Calculated properties

amorphous In-Ga-Zn-O (In:Ga:Zn = 1:1:2), O atom (neighbours Ga at 1.86 Å (which has 4 O), Zn at 1.99 Å (4 O), In at 2.17 Å (4 O), Zn at 2.21 Å (5 O); 3.74 Å from the defect) at an O vacancy (charge 0; the missing O was bonded to 2 In and 2 Zn; nearest metals Zn at 1.7 Å, In at 1.8 Å, In at 2.5 Å, Zn at 2.6 Å and Zn at 3.5 Å)
functional: r²SCAN with a full core hole
remark: such values missed their lab check; a learned potential made the glass
O K-edge NEXAFS onset shift referenced to the same atom without the defect: 0.40 eV
defect-induced shift of the same atom's O K-edge absorption centroid: -0.04 eV

amorphous InGaZnO4, O atom (neighbours Ga at 1.87 Å (which has 4 O), In at 2.16 Å (5 O), Zn at 2.26 Å (5 O), In at 2.34 Å (5 O); 2.39 Å from the defect) at an O vacancy (charge +2; the missing O was bonded to 3 In and 1 Zn; nearest metals Zn at 1.7 Å, In at 2.2 Å, In at 2.3 Å, Ga at 3.1 Å and Ga at 3.3 Å)
functional: r²SCAN with half a core hole
remark: such values missed their lab check; a learned potential made the glass; includes a lasting rearrangement of the glass
O K-edge NEXAFS onset shift referenced to the same atom without the defect: -0.88 eV
defect-induced shift of the same atom's O K-edge absorption centroid: -0.73 eV

amorphous In-Ga-Zn-O (In:Ga:Zn = 5:1:3), O atom (of a hydroxyl; neighbours In at 2.18 Å (which has 6 O), In at 2.20 Å (5 O), Zn at 2.33 Å (5 O); H at 0.983 Å; 0.98 Å from the defect) at interstitial H (charge +1; as a hydroxyl; nearest metals In at 2.5 Å, In at 2.7 Å, Zn at 2.8 Å, In at 2.9 Å and In at 3.0 Å)
functional: r²SCAN with a full core hole
remark: such values missed their lab check; a learned potential made the glass
O K-edge NEXAFS onset shift referenced to the same atom without the defect: 1.85 eV
defect-induced shift of the same atom's O K-edge absorption centroid: 0.94 eV

amorphous In-Ga oxide (In:Ga = 3:1), O atom (neighbours Ga at 1.80 Å (which has 4 O), In at 2.16 Å (6 O), In at 2.18 Å (5 O); 2.98 Å from the defect) at an O vacancy (charge +2; the missing O was bonded to 2 In and 1 Ga; nearest metals In at 2.5 Å, In at 2.6 Å, Ga at 2.9 Å, Ga at 3.1 Å and In at 3.5 Å)
functional: r²SCAN with a full core hole
remark: such values missed their lab check; a learned potential made the glass
O K-edge NEXAFS onset shift referenced to the same atom without the defect: -0.23 eV
defect-induced shift of the same atom's O K-edge absorption centroid: 0.09 eV

amorphous In-Ga-Zn-O (In:Ga:Zn = 5:1:6), O atom (neighbours Zn at 1.94 Å (which has 3 O), In at 2.09 Å (6 O), In at 2.16 Å (6 O); 3.1 Å from the defect) at an O vacancy (charge 0; the missing O was bonded to 1 In, 1 Ga and 1 Zn; nearest metals Zn at 1.5 Å, Ga at 1.7 Å, In at 2.7 Å, Zn at 3.2 Å and Zn at 3.4 Å)
functional: r²SCAN with half a core hole
remark: such values missed their lab check; a learned potential made the glass; it may ionize in a larger cell
O K-edge NEXAFS onset shift referenced to the same atom without the defect: -0.40 eV
defect-induced shift of the same atom's O K-edge absorption centroid: 0.04 eV

amorphous In-Ga-Zn oxide (In:Ga:Zn = 2:1:2), O atom (of a hydroxyl; neighbours Ga at 2.04 Å (which has 5 O), Ga at 2.07 Å (5 O), Zn at 2.13 Å (5 O); H at 0.974 Å; 0.97 Å from the defect) at interstitial H (charge +1; as a hydroxyl; nearest metals Ga at 2.3 Å, Zn at 2.4 Å, Ga at 2.5 Å, Ga at 2.9 Å and In at 3.3 Å)
functional: r²SCAN with half a core hole
remark: such values missed their lab check; a learned potential made the glass; includes a lasting rearrangement of the glass
O K-edge NEXAFS onset shift referenced to the same atom without the defect: 2.30 eV
defect-induced shift of the same atom's O K-edge absorption centroid: 1.57 eV

amorphous In-Ga-Zn-O (In:Ga:Zn = 3:1:1), O atom (neighbours Ga at 1.87 Å (which has 4 O), In at 2.20 Å (5 O), In at 2.26 Å (3 O), In at 2.43 Å (6 O); 3.08 Å from the defect) at an O vacancy (charge 0; the missing O was bonded to 2 In and 1 Zn; nearest metals In at 1.3 Å, In at 2.2 Å, Zn at 2.8 Å, Ga at 3.2 Å and In at 3.5 Å)
functional: r²SCAN with half a core hole
remark: such values missed their lab check; a learned potential made the glass; includes a lasting rearrangement of the glass
O K-edge NEXAFS onset shift referenced to the same atom without the defect: -0.34 eV
defect-induced shift of the same atom's O K-edge absorption centroid: -0.70 eV

amorphous In-Zn-O with In:Zn = 1:1, O atom (of a hydroxyl; neighbours In at 2.15 Å (which has 6 O), In at 2.18 Å (6 O), In at 2.54 Å (6 O); H at 0.993 Å; 0.99 Å from the defect) at interstitial H (charge +1; as a hydroxyl; nearest metals In at 2.6 Å, Zn at 2.6 Å, In at 2.7 Å, In at 2.9 Å and In at 3.0 Å)
functional: r²SCAN with a full core hole
remark: such values missed their lab check; a learned potential made the glass; includes a lasting rearrangement of the glass
O K-edge NEXAFS onset shift referenced to the same atom without the defect: 1.91 eV
defect-induced shift of the same atom's O K-edge absorption centroid: 1.65 eV

a-In2O3, O atom (of a hydroxyl; neighbours In at 2.23 Å (which has 6 O), In at 2.28 Å (6 O), In at 2.29 Å (6 O); H at 0.986 Å; 0.99 Å from the defect) at interstitial H (charge +1; as a hydroxyl; nearest metals In at 2.9 Å, In at 2.9 Å, In at 2.9 Å, In at 3.1 Å and In at 3.1 Å)
functional: LAK with a full core hole on r²SCAN geometries
remark: such values missed their lab check; a learned potential made the glass
O K-edge NEXAFS onset shift referenced to the same atom without the defect: 2.40 eV
defect-induced shift of the same atom's O K-edge absorption centroid: 1.25 eV

amorphous In-Ga-Zn-O (In:Ga:Zn = 2:1:1), O atom (neighbours Zn at 1.89 Å (which has 4 O), Zn at 1.96 Å (4 O), In at 2.09 Å (5 O), Zn at 2.19 Å (5 O); 2.5 Å from the defect) at an O vacancy (charge +2; the missing O was bonded to 3 In and 1 Zn; nearest metals In at 2.1 Å, In at 2.4 Å, Zn at 2.5 Å, In at 2.8 Å and Zn at 3.1 Å)
functional: LAK with a full core hole on r²SCAN geometries
remark: such values missed their lab check; a learned potential made the glass; includes a lasting rearrangement of the glass
O K-edge NEXAFS onset shift referenced to the same atom without the defect: -0.38 eV
defect-induced shift of the same atom's O K-edge absorption centroid: 0.25 eV

amorphous In-Ga-Zn oxide (In:Ga:Zn = 1:3:2), O atom (neighbours Ga at 1.96 Å (which has 5 O), Zn at 1.97 Å (4 O), Zn at 1.98 Å (5 O), Zn at 2.06 Å (4 O); 3.55 Å from the defect) at an O vacancy (charge 0; the missing O was bonded to 1 In, 1 Ga and 2 Zn; nearest metals Ga at 1.4 Å, Zn at 1.4 Å, In at 2.5 Å, Zn at 2.7 Å and Zn at 3.4 Å)
functional: LAK with a full core hole on r²SCAN geometries
remark: such values missed their lab check; a learned potential made the glass
O K-edge NEXAFS onset shift referenced to the same atom without the defect: -0.02 eV
defect-induced shift of the same atom's O K-edge absorption centroid: 0.12 eV

amorphous In-Ga-Zn-O (In:Ga:Zn = 1:1:4), O atom (of a hydroxyl; neighbours Ga at 1.90 Å (which has 4 O), Zn at 2.04 Å (4 O); H at 0.981 Å; 0.98 Å from the defect) at interstitial H (charge +1; as a hydroxyl; nearest metals Ga at 2.4 Å, Zn at 2.6 Å, In at 2.6 Å, Ga at 3.1 Å and Ga at 3.5 Å)
functional: LAK with a full core hole on r²SCAN geometries
remark: such values missed their lab check; a learned potential made the glass
O K-edge NEXAFS onset shift referenced to the same atom without the defect: 2.13 eV
defect-induced shift of the same atom's O K-edge absorption centroid: 0.90 eV